Simulation summary

With PBEsol (partly with r2SCAN force constants) + T-matrix and Boltzmann transport, we obtain for Si-site C in beta-Si3N4 (defect charge -2, C in a relaxed off-site position, scattering by free carriers excluded, 1e20 defects per cm³) (remark: the same calculation in r2SCAN missed its lab check on dopants that give free carriers; the defect's scattering is probably a little low; this method makes the pure crystal's conductivity far too high) a mean defect-induced phonon scattering rate at 2 THz of 0.63 ns⁻¹, a mean defect-induced phonon scattering rate at 3 THz of 4.6 ns⁻¹, a mean defect-induced phonon scattering rate at 4 THz of 9.9 ns⁻¹, a mean defect-induced phonon scattering rate at 6 THz of 100 ns⁻¹, a mean defect-induced phonon scattering rate at 8 THz of 130 ns⁻¹ and a mean defect-induced phonon scattering rate at 12 THz of 140 ns⁻¹.
Calculations on scandium-doped ZrO2 in the polar Pca2_1 phase, Sc on 6.25% of cation sites with compensating V_O on 1.56% of O sites (zero stress, single Zr30Sc2O63 SQS cell, homogeneous polarization switching with polar and spacer layers interchanged) with DFT (PBEsol) (remark: the same calculation in r2SCAN+rVV10 missed its lab check; real films switch at far lower fields) yield an ideal coercive field from the steepest point of the switching energy profile, forward of 8.5 MV/cm and an intrinsic coercive field from max. dE/dP along the path, backward switching of 7.1 MV/cm.
Calculations on a C dangling bond (backed by three Si, a C adatom over a second-layer C) with added H near the interface of SiO2 on the polar faces of 4H-SiC (0.4 Å into the amorphous SiO2 from interface 1, the Si face (0001) of 4H-SiC against SiO2) with hybrid DFT (HSE06) (remark: one site in one model; a lower structure may be missing; the defect moves or rebonds away from this site; this method missed its lab check) yield a binding energy (positive if bound) relative to interstitial H 7.0 Å into the 4H-SiC (Fermi level at the VBM of 4H-SiC) of 1.54 eV.
With r2SCAN+rVV10, we obtain for the reaction WF4* → WF3* + F* (further dissociation; following WF6 → WF5* + F* and then WF5* → WF4* + F*; the grafted W is bonded to four Mo of the surface) on bare Mo(110) (1.12 nm² cell) a net Bader charge of the reacting Mo atom at the saddle point of 0.30 e, a net Bader charge of the reacting W atom at the saddle point of 1.43 e and a net Bader charge of the reacting F atom at the saddle point of -0.73 e.
With r2SCAN ΔSCF on r2SCAN+rVV10 geometries, we obtain for an Al atom (bonded to 3 H and N, and to 2 Ni and Si of the surface) of intact adsorbed AlH3(NMe3) on clean NiSi(010) slab (Miller indices referred to the Pnma cell with b shortest) (θ = 0.89 nm⁻²) (remark: not checked against measurements; the thin slab distorts; the surface is metastable, as it has a lower form; at best metastable, as a reacted form is lower) a core-level Al 2p3/2 binding-energy shift (relative to Al bonded to 3 H and N in gaseous AlH3(NMe3), after adding the adsorbate-free surface's work function) of 0.12 eV, an initial-state part of the Al 2p3/2 shift (relative to Al bonded to 3 H and N in gaseous AlH3(NMe3), after adding the adsorbate-free surface's work function) of 3.14 eV and a final-state (screening) part of the Al 2p3/2 shift (relative to Al bonded to 3 H and N in gaseous AlH3(NMe3), after adding the adsorbate-free surface's work function) of -3.02 eV.
With transition-state theory on rev-vdW-DF2//r2SCAN+rVV10, we obtain for the etch step (*O)SiF3 + H2O(g) → *OH + SiF3(OH)(g) (H2O breaking the last Si-O back bond; once the site has reacted with 1 HF) on amorphous SiO2 with 4.1 OH per nm² (at a site where one Si atom starts bonded to F at 1.56, F at 1.57, F at 1.57, O at 1.59 Å, 1.45 nm² cell) (remark: r2SCAN+rVV10 missed its lab check on barriers; a higher saddle may lie on the way; one patch of a glass that a learned potential made; one site of one small amorphous model; the surface is metastable, as it has a lower form) a log10 of the reaction rate per free site (s⁻¹) from the gas at 1 Torr and 250 °C of -1.5, a log10 of the reaction rate per free site (s⁻¹) from the gas at 1 Torr and 600 °C of -0.1, a base-10 logarithm of the forward rate constant in s⁻¹ at 25 °C, with the adsorbed state as the initial state of -4.9, a base-10 logarithm of the forward rate constant in s⁻¹ at 250 °C, with the adsorbed state as the initial state of 2.4 and a base-10 logarithm of the forward rate constant in s⁻¹ at 600 °C, with the adsorbed state as the initial state of 6.3.
Calculations on B atoms dispersed at random in the lattice interstices of Al (No. 225) (N_defects/N_sites = 5.8/100) with DFT (PBEsol) yield a root mean square deviation (RMSD) of atomic positions from the lattice sites of 0.09 Å, a largest principal strain against the perfect crystal at equal volume (in any cell, uncertain by up to 2 points) of 0.6 % and an average number of Al neighbors per interstitial atom of 6.
Calculations on Al at the (10-11)[1-210] symmetric tilt grain boundary in hcp Ru (substituting for Ru, 1.52 solute atoms per nm²) with PBEsol + Landauer transport (remark: the same calculation in r2SCAN missed its lab check on pure metals' clean boundaries; may not be converged) yield an increase in resistance-area product over the clean boundary of 0.184 fΩ m², a resistance–area product (RA) of 0.468 fΩ m², an average probability of electron reflection of 43.1 % and an area-normalized Landauer conductance of 0.9206 ×10¹⁵ S/m².
With HISS, we obtain for an O vacancy holding one H in amorphous Ga-Zn oxide (Ga:Zn = 2:1) (remark: a learned potential made the glass; not checked against measurements; leaves out levels buried in the valence band; some of its traps are shallow in r2SCAN, and may ionise in a larger cell) a scatter (standard deviation) over sites of the occupied Kohn-Sham defect level, q = -1 of 0.42 eV.
With harmonic transition-state theory on RPBE//rev-vdW-DF2, we obtain for the surface reaction HF(ads) → F(ads) + H(ads) on Ir(111) a base-10 logarithm of the forward reaction rate constant in s⁻¹ at 200 °C of 4.2, a base-10 logarithm of the forward reaction rate constant in s⁻¹ at 300 °C of 5.4, a base-10 logarithm of the forward reaction rate constant in s⁻¹ at 400 °C of 6.2, a log10(k_rev/s⁻¹) at 300 °C, per site at unit coverages of 7.9 and a log10 γ at 300 °C, γ = reaction probability per gas-surface collision of -7.9.
With CCSD(T)//ωB97X-D3(BJ), we obtain for the gas-phase ion-pair formation e⁻ + InMe2(NHMe) → InMe2⁻ + NHMe⁺ (rearranged) + e⁻ (remark: not checked against measurements) a minimum energy thermochemically required for the reaction at 0 K of 7.66 eV.
With hybrid DFT (HSE06), we obtain for Al-site Ir in Al7InN8 (No. 8) (atomically ordered alloy, substitution at the 4b Wyckoff site, 4 neighbouring N atoms, average site–N distance 1.90 Å) a zero-phonon line for electron capture in charge state +1 of 2.47 eV, a relaxation energy for electron capture in charge state +1 of 0.69 eV, a mean energy of the phonons coupled to electron capture by a center of charge +1 of 84 meV, a HR factor S, lower limit (e⁻ capture, charge state +1) of 8.2, a classical energy barrier to non-radiative electron capture by the defect in charge state +1 of 1.15 eV and a photoluminescence peak energy for radiative recombination of a conduction-band electron with the defect in charge state +1 of 1.78 eV.
With ωB97M-V//r2SCAN+rVV10, we obtain for the reaction Al* + 3 F* + HNMe2(g) → Al vacancy + AlF2(NMe2)(g) + HF(g) at a top Al atom (originally bonded to 3 O and 3 F) on surface-fluorinated α-Al2O3(0001), 15.3 F nm⁻² (surface area of 1.37 nm² per cell) (remark: r2SCAN+rVV10 missed its lab check on which materials etch) an overall reaction energy per removed atom of 5.53 eV.
With r2SCAN+rVV10, we obtain for one Ne atom in HfSiO4 in the amorphous state (at the transition state in one cell's bottleneck window, ringed by 2 hafnium, 3 silicon and 5 oxygen atoms, centered 2.26 Å from the nearest atom of the unperturbed matrix, closest approach 2.47 Å between neon and oxygen) (remark: a learned potential made the glass; the top is approximate, as no saddle converged) a Bader topological charge of Ne of -0.04 e, a displacement of the most displaced atom of the amorphous host of 0.20 Å and a strain energy of the glass network of 0.09 eV.
With BEEF-vdW on rev-vdW-DF2 geometries, we obtain for an ordered monolayer of the phosphonic acid C10H6F17O3P (R-PO(OH)2 → RPO3* + H2, R = 1H,1H,2H,2H-perfluorodecyl) on bare (100)-oriented copper surface (molecular coverage 2.25 nm⁻², 1 per periodic cell) (remark: not checked against measurements) a SAM formation energy per molecule vs the unfunctionalized surface and gas-phase precursor (negative if exothermic) of -1.69 eV and a substrate work function before coating of 4.73 eV.
With HSE06 on r2SCAN geometries, we obtain for an In atom (with a share of the trapped electrons; neighbours O at 2.12, 2.18, 2.19 and 2.27 Å; nearest metal Ga at 2.69 Å; 5.23 Å from the defect) at interstitial H (charge -1; as a hydroxyl; nearest metals Ga at 2.4 Å, Zn at 2.7 Å, In at 2.7 Å, Ga at 2.9 Å and Ga at 3.0 Å) in InGaZnO4 in the amorphous state (remark: such values missed their lab check, which had only other elements; a learned potential made the glass; metals trap two of the electrons, and in HSE06 such forms are almost never as stable as charge +1; includes a lasting rearrangement of the glass) an indium-115 quadrupolar coupling C_Q of 236 MHz and an asymmetry parameter η of the electric field gradient tensor of 0.77.
Calculations on monoclinic (P21/c) ZrO2 with Nd on 12.5% of the cation sites and compensating vacancies on 3.12% of the O sites (stress-free, one quasi-random Zr28Nd4O62 cell) with r2SCAN+rVV10 (remark: not checked against measurements) yield an average ion-clamped dielectric constant ε_∞ of 4.77.
Calculations on a pair of neutral Mn and Zr atoms in vacuum (pair energy minus the sum of the isolated-atom energies, lowest state found) with scalar-relativistic MP2 (remark: not checked against measurements; far from CCSD(T), as second order isn't enough) yield a pair potential V(r) at r = 1.2 Å of 26.69 eV.
With DFT (r2SCAN), we obtain for N occupying the oxygen site in amorphous 2:3:1 In-Ga-Zn oxide (E_F = E_CBM, chemical potentials from ½N2 and ½O2, O site with bonds of 1.86 Å to Ga, 2.05 Å to Zn, and 2.10 and 2.30 Å to In before substitution) (remark: a learned potential made the glass; not checked against measurements, and a related check on crystals missed; a single hole may be bound too weakly; one site in one model) a charged-state formation energy (q = 0) of 4.85 eV.
With PBE0-D3(BJ), we obtain for the gas-phase reaction WF5(NMe2) → WF5 + NMe2 a W-N bond length to the leaving ligand in the reactant of 1.920 Å, a total bond order to the leaving ligand (Wiberg-Mayer analysis) of 1.10, a relaxed force constant (1/compliance constant) of the scissile bond of 439 N/m, a QTAIM charge of the leaving ligand in the reactant of -0.23 e and an electronic dissociation energy to frozen fragments of 411 kJ/mol.
With HSE06 on r2SCAN+rVV10 geometries, we obtain for B1-phase Al0.67Sc0.33N with Si occupying 12.5% of the cation sites and 4.17% of the cation sites vacant for charge compensation (0 GPa, Al24Sc16Si6N48 quasirandom supercell, single configuration) (remark: this method missed its lab check) a calculated bandgap energy (counting any defect levels) of 2.53 eV.
Calculations on HCOOH on the Si(100)-(2×1):Cl surface, one Cl on every dimer atom (molecular adsorbate, areal density 0.85 nm⁻²) with r2SCAN+rVV10 (remark: at best metastable, as a reacted form is lower in r2SCAN+rVV10) yield a q_ads (Bader, net) of 0.00 e and an E_vac(after adsorption) − E_vac(before adsorption) of 0.02 eV.
Calculations on H_i in a-In-Ga-Zn-O (In:Ga:Zn = 3:1:2) (N = 168 atoms, sample 7) with HISS (remark: a learned potential made the glass; the activation energy is too high, to judge by measurements) yield an activation energy for long-range migration out of the deepest trap site, charge +1 of 1.52 eV.
With r2SCAN+rVV10, we obtain for 1,3-dimethylimidazol-2-ylidene adsorbed on Co(0001), with a full layer of H in fcc hollows (coverage 1.19 per nm², reacted: C5H9N2 (with H from the surface, unbound)) (remark: not checked against measurements; other products may be lower) a reaction energy for chemisorption from the gas, with reaction at the surface (negative = exothermic) of -1.71 eV.
Calculations on an In atom (neighbours O at 2.13, 2.14, 2.16, 2.19 and 2.23 Å; nearest metal Ga at 3.02 Å; 4.88 Å from the defect) at an O vacancy holding one H (charge 0; as H on metal; the missing O was bonded to 2 In and 2 Ga; nearest metals Ga at 1.9 Å, Ga at 2.1 Å, In at 2.2 Å, In at 2.6 Å and Ga at 3.4 Å) in amorphous ternary oxide containing indium and gallium in a mole ratio of 2 to 1 with LAK on r2SCAN geometries (remark: a learned potential made the glass; it may ionize in a larger cell; this form is never the stable one in HSE06) yield a site-projected s spin magnetisation (PAW sphere) of 0.005 electrons, a p-electron spin moment of the atom within its PAW sphere of 0.003 electrons and a local d spin magnetization in the PAW sphere of 0.001 electrons.
Calculations on the reaction [C4H9O3P]H* + HfCl4 → [C4H9O3P]HfCl3* + HCl at a full inhibitor layer of butylphosphonic acid (bound by BuPO3H2 → PC4H10O3* + ½ H2; 5.6 per nm²) on bare (100) face of TiN (A = 1.78 nm² per cell) with optB88-vdW//r2SCAN+rVV10 (remark: not checked against measurements; from a constrained structure, not a true saddle) yield an energy of the transition state with respect to the separated reactants of 4.68 eV.
With PBE0-D3(BJ)//ωB97X-D3(BJ), we obtain for the gas-phase formation of GeCl3N(CH3)2 and SiH3Cl from GeCl4 and SiH3N(CH3)2 via ligand exchange (remark: not checked against measurements; part of the path wasn't followed, so the barrier may be higher) an enthalpic barrier at 298 K from infinitely separated reactants along the singlet reaction path of 48.8 kJ/mol.
With r2SCAN+rVV10 on rescaled rev-vdW-DF2 geometries, we obtain for substitutional Zr at the Cu site 1.0 Å below the Al-terminated θ-CuAl2(001) surface (Zr shifts off the site during geometry optimization) (remark: the same calculation in rev-vdW-DF2 missed its lab check on pure metals; a whole plane shifted sideways, so it may depend on the slab's size) a substitution energy E_sub (Zr on the Cu site, elemental solid reference states) of 0.46 eV.
Calculations on F segregant at the coincidence interface between Mo(110) and β-Si3N4(0001) (energetically preferred site, 1.05 nm² of interface per solute atom, 15:2 surface cells matched at 19.5°, mismatch strain of 3.6% and 1.5% taken up by Si3N4) with DFT (r2SCAN) (remark: an idealized interface, with no sites tried inside the Si3N4; a lower, rearranged form isn't counted) yield a nearest Si neighbor distance of the F solute of 1.71 Å, a nearest Mo neighbor distance of the F solute of 2.33 Å, an atoms-in-molecules (AIM) charge of the F solute atom of -0.87 e and a F solute Voronoi volume of 15.1 Å3.
Calculations on one Hf atom on free-standing graphene with a divacancy whose 4 rim atoms are alternately substituted by N and O with RPBE on r2SCAN+rVV10 geometries (remark: not checked against measurements; a trap on the path costs more to leave; leaving the opening costs more) yield a permeation barrier across the sheet, referenced to the landing site of 2.68 eV.
With PBE0-D3(BJ) on r2SCAN+rVV10 geometries, we obtain for one Ne atom in HfO2 in the amorphous state (remark: not checked against measurements; a learned potential made the glass; in some cells the gas only turns or shifts at the saddle, or a lower path may be missing, or a structure isn't fully relaxed) an activation energy for diffusion, from the most stable site to the top of the easiest path through the glass (median of 5 cells) of 2.14 eV.
With DFT (r2SCAN), we obtain for the Σ3 (22-1)/(001)[1-10] asymmetric tilt grain boundary in fluorite NiSi2 a largest interstitial void radius, measured to the nearest nucleus of 2.33 Å.